With DFT (LDA), we obtain for Ag2CdSiSeTe3 (Cm) (remark: doubtful: the gap is so narrow that the bands may be inverted) a harmonic mean of the directional hole effective masses of 0.269 m_0.

Calculations on In6 N3 O1 S2 (C2/m) with vdW-DF3-opt2 yield a density of states within about 0.4 eV of the Fermi energy of 0.252 states/eV per atom.

With DFT-r2SCAN, we obtain for Ca1 Mo2 O4 (I41/amd) (uniaxial [100] strain of +1.2%) an atomic volume of 12.1 Å³ per atom.

Calculations on In1 Ir3 (Pm-3m) (in the unit cell of Pt3In) with PET-MAD-S 1.6 (machine-learned potential) (remark: without LO-TO splitting) yield a highest Γ-point phonon frequency of 174 cm-1.

With WC, we obtain for TiNiSi4 (P4/mmm) a density of states within about 0.2 eV of the Fermi energy of 0.367 states/eV per atom.

With RPA@r2SCAN, we obtain for CsLi2P (R-3m) (remark: doubtful: it includes the strain energy of another functional's geometry) a formation enthalpy of -0.67 eV/atom.

Calculations on GaAl4As5 (I-4) with PET-MAD-S 1.6 (machine-learned potential) yield an atomic volume of 22.9 Å³ per atom.

With DFT (LDA), we obtain for C1 Fe1 Mg1 Ni2 (P4/mmm) (uniaxial [100] strain of -0.5%) a density of states within about 0.2 eV of the Fermi energy of 0.620 states/eV per atom and a largest atomic spin magnetic moment of 0.000 μB.

With HSEsol, we obtain for Co2 Fe8 Ge1 Sn1 (I4/mmm) a density of states within about 0.4 eV of the Fermi energy of 0.358 states/eV per atom, a spin polarization around the Fermi energy of -27.38 % and a largest atomic spin magnetic moment of 3.149 μB.

With optB86b-vdW, we obtain for Ga1 In1 Ti2 (P4/mmm) a density of states within about 0.2 eV of the Fermi energy of 0.765 states/eV per atom and a mean Fermi velocity ⟨v_F⟩ of 3.207 10⁵ m/s.

Calculations on Au1 Ni1 Ta2 (P4mm) with DFT-HSE06 yield a density of states within about 0.2 eV of the Fermi energy of 0.383 states/eV per atom and a mean Fermi velocity ⟨v_F⟩ of 4.038 10⁵ m/s.

Calculations on C4 Nb2 Si1 Ti1 (P3m1) with DFT-PBEsol yield a density of states within about 0.2 eV of the Fermi energy of 0.482 states/eV per atom, a Voigt–Reuss–Hill shear modulus of 66.88 GPa, an E_Hill of 180.0 GPa, a second-order elastic constant C11 of 306.1 GPa, a second-order elastic constant C12 of 128.4 GPa and a second-order elastic constant C13 of 137.8 GPa.